First-principles data

| Compound | Symmetry | Case | Theory | Remark | ε(0) |
|---|---|---|---|---|---|
| Ga5AlN6 | P31m | +0.75% biaxial strain in the (0001) plane | DFT (PBE) | - | 10.7 |
| barium aluminum niobate | Fm-3m | - | DFT (PBEsol) | - | 25.8 |
| Al2PCl2Br | P2/m | +3% shear strain between [001] and [010] | PBE+D3(BJ) | doubtful: the cell may not be fully relaxed | 5.7 |
| Ga2ScN3 | P6_3mc | on the lattice of Ga2AlN3 | DFT (PBE) | - | 10.7 |
| Ga3AlN4 | Amm2 | +2% uniaxial strain along [010] | DFT (PBEsol) | - | 10.1 |
| ScZnInO4 | R3m | +3% biaxial strain in the (0001) plane | DFT (PBEsol) | - | 14.7 |
| YLaSi2O7 | C2 | - | DFT (PBEsol) | - | 10.6 |
| Mg2ZnO3 | P-3m1 | +1.6% uniaxial strain along [0001] | DFT (r2SCAN) | - | 14.2 |